Calculated properties

crystal; case; theory; remark; result
disordered RuO2 layer on Ru(0001), with 3.8 OH per nm² (a model of ruthenium's native oxide); reaction O-H* + HfCp2Cl2 → O-Hf(C5H5)2Cl* + HCl (HfCp2Cl2 = dichlorobis(cyclopentadienyl)hafnium), 1.57 nm² cell; r²SCAN+rVV10; one patch of a glass that a learned potential made; "dTS(H–Cl) of the bond formed in the reaction 1.46 Å; dTS(Hf–O) of the bond formed in the reaction 1.99 Å; dTS(O–H) of the bond cleaved in the reaction 1.37 Å; dTS(Hf–Cl) of the bond cleaved in the reaction 3.51 Å; lower bound on the saddle-point imaginary frequency 436 cm⁻¹; ZPE correction to the transition-state energy, relative to the separated reactants -0.15 eV"
native oxide of Co metal (wurtzite CoO(0001) model, 5.7 bridging OH groups per nm²); "reaction C6H11O* + H2 → C6H12O + H* at a full inhibitor layer of 3-hexyne (bound by hexyne + H* → C6H11*; 2.8 per nm²), surface cell area 1.40 nm²"; r²SCAN+rVV10; this method missed its lab check on layers' densities and losses; "energy barrier with respect to the adsorbed state 0.93 eV; transition-state energy relative to the separated reactants 0.90 eV; ΔEr for forming the adsorbed products from the non-interacting reactants 0.87 eV; E(separated products) − E(separated reactants) 1.87 eV; ΔEr for non-interacting reactants going to non-interacting products, with the surface annealed 1.58 eV; by-product desorption energy 1.00 eV"
a-Si3N4 with an areal density of 4.3 per nm² for NH2 and 4.3 per nm² for NH; reaction N-H* + SiHCl3 → N-SiHCl2* + HCl, surface cell area 1.16 nm²; ωB97M-V//r²SCAN+rVV10; "r2SCAN+rVV10 missed its lab check on barriers; a lower path may exist; an adduct forms first, over the path's highest saddle; its edge-sharing tetrahedra may be unusually reactive; one patch of a glass that a learned potential made; the slab has a lower form"; "transition-state energy (relative to the separated reactants, after an earlier step) -0.33 eV; transition-state energy of an earlier step on adsorption (relative to the separated reactants) -0.27 eV"
half-monolayer Cl adsorbed in the fourfold hollows of Cu(100) (c(2×2) overlayer); reaction HfCl4 → HfCl4 (which only trades Cl with the surface, and is left with no bond to it), 1.01 nm² slab cell, gas phase at 10 Pa; transition-state theory on r²SCAN+rVV10; "this method missed its lab check on sticking probabilities; a product has no bond to the surface, and might desorb"; log10 of the rate constant of the reverse reaction in s⁻¹ at 250 °C 1.1
a-MoO3 surface (4.1 OH nm⁻²) representing the native oxide of molybdenum; "bis(ethylcyclopentadienyl)ruthenium adsorbed on a full inhibitor layer of bis(dimethylamino)dimethylsilane (bound by SiMe2(NMe2)2 + H* → SiC4H12N* + C2H7N; 2.0 per nm²), surface cell area 1.46 nm²"; r²SCAN+rVV10; one patch of a glass that a learned potential made; "minimum distance between hydrogen atoms of the molecule and hydrogen atoms of the inhibitors 2.17 Å; height of the precursor's Ru relative to the undisturbed layer's topmost non-H atom 1.0 Å; net Bader charge on the adsorbed molecule 0.04 e"
amorphous HfO2 surface with an OH density of 6.7 nm⁻²; "reaction O-H* + HfCpCl3 → O-HfCl3* + CpH (HfCpCl3 = trichloro(cyclopentadienyl)hafnium) at a full inhibitor layer of aniline (bound by aniline + OH* → C6H6N* + H2O; 4.2 per nm²), less one molecule per cell,, 1.19 nm² slab cell, gas phase at 10 Pa"; transition-state theory on ωB97M-V//r²SCAN+rVV10; "not checked against measurements; one patch of a glass that a learned potential made; with estimated vibrations"; "common logarithm of the net per-site reaction rate in s⁻¹ at 150 °C, competition from other reactions ignored -8.3; common logarithm of the net per-site reaction rate in s⁻¹ at 250 °C, competition from other reactions ignored -7.1; common logarithm of the net per-site reaction rate in s⁻¹ at 350 °C, competition from other reactions ignored -6.3"
amorphous SiO2 surface with an OH density of 4.1 nm⁻²; "reaction O-H* + MoO2Cl2 → O-MoO2Cl* + HCl at a full inhibitor layer of (dimethylamino)dimethyl(3,3,3-trifluoropropyl)silane (bound by SiMe2(C2H4CF3)(NMe2) + H* → SiC5H10F3* + C2H7N; 2.1 per nm²), less one molecule per cell,, 1.45 nm² slab cell, gas phase at 10 Pa"; transition-state theory on optB88-vdW//r²SCAN+rVV10; "not checked against measurements; one patch of a glass that a learned potential made; the slab has a lower form; with estimated vibrations"; "Arrhenius Ea of the reaction from the adsorbed state at 400 °C 0.90 eV; log10 of the rate constant from the adsorbed state in s⁻¹ at 400 °C 6.5; log10 of the rate constant of the reverse reaction in s⁻¹ at 400 °C 10.8; log10 of the fraction of impinging molecules that react at 400 °C -5.9"
bare TiN(100); inhibitor layer of CF3C2H4SH (bound by CF3C2H4SH → C3H4SF3* + ½ H2), 1.78 nm² cell, 0.6 molecules per nm²; r²SCAN+rVV10; -; "projected vdW area of the molecules per unit surface area, overlaps counted once 0.18; largest gap diameter 11.9 Å; average layer height above the surface, taken at the molecules' uppermost atoms 4.7 Å"
clean Ru(0001) surface; "RuO4 adsorbed on a full inhibitor layer of butyltrihydroxysilane (bound by Si(nBu)(OH)3 → SiC4H11O3* + ½ H2; 5.1 per nm²), 1.57 nm² slab cell, gas phase at 10 Pa"; transition-state theory on rev-vdW-DF2//r²SCAN+rVV10; "not checked against measurements; the adsorbed precursor is ionized, so this holds only at about one per cell; with estimated vibrations"; base-10 logarithm of the equilibrium fractional coverage of the intact adsorbate at 250 °C, without reactions -5.0
clean W(110) surface; "reaction C9H13O3Si* + H2O → SiPh(OMe)3 + OH* at a full inhibitor layer of trimethoxy(phenyl)silane (bound by SiPh(OMe)3 → SiC9H13O3* + ½ H2; 1.3 per nm²), surface cell area 1.48 nm²"; r²SCAN+rVV10; "crowded by its periodic images; some of the layer's molecules broke further as it was packed"; "dTS(H–C) of the bond formed in the reaction 1.64 Å; dTS(O–H) of the bond cleaved in the reaction 1.12 Å; smallest of the 10 scissile carbon–tungsten bond distances at the transition state 2.16 Å; longest carbon–tungsten distance in the transition state among the 10 such bonds broken in the reaction 2.60 Å; shorter of the two scissile oxygen–tungsten bond distances at the transition state 2.28 Å; oxygen–tungsten distance in the transition state for the longer of the two such bonds broken in the reaction 2.81 Å"
hydroxylated hexagonal La2O3(0001), with 10.0 OH per nm²; reaction Ru(EtCp)2 → Ru(EtCp)* + EtCp* (Ru(EtCp)2 = bis(ethylcyclopentadienyl)ruthenium), 1.20 nm² cell; r²SCAN+rVV10; "crowded by its periodic images; the saddle covers only part of the step; the slab has a lower form; the surface has many forms, and lower ones may exist"; "QTAIM charge of the reacting La atom at the transition state 2.18 e; QTAIM charge of the reacting O atom at the transition state -1.32 e; QTAIM charge of the reacting Ru atom at the transition state 0.72 e"
bare Co(0001); "dicarbonyl(cyclopentadienyl)cobalt adsorbed on a full inhibitor layer of (dimethylamino)trimethylsilane (bound by SiMe3(NMe2) → SiC5H14N* + ½ H2; 2.0 per nm²), less one molecule per cell,, 1.47 nm² cell"; optB88-vdW//r²SCAN+rVV10; not checked against measurements; E_ads of the molecule (negative = bound) -2.72 eV